First-principles data

r2SCAN predicts that Sc8NiCu2 (C2/m) has a bulk modulus of 74 GPa.

HSE06 predicts that LiNbO3-type ZnTiO3 (R3c) has a calculated least direct gap of 4.65 eV. When ZnTiO3 (R-3) is measured, the band gap is 3.1 eV.

learned potential, on a structure that it relaxed and DFT didn't gives the (110) surface of Heusler Pd2MnAl (Fm-3m) an adsorption energy of OH by a learned potential, on a structure that it relaxed and DFT didn't of -0.77 eV, an adsorption energy of CO by a learned potential, on a structure that it relaxed and DFT didn't of -0.67 eV and an adsorption energy of OH less that of CO by a learned potential, on a structure that it relaxed and DFT didn't of -0.10 eV.

r2SCAN predicts that Bi1 La3 S6 (#148) has a magnetic moment of 0.00 μB/atom.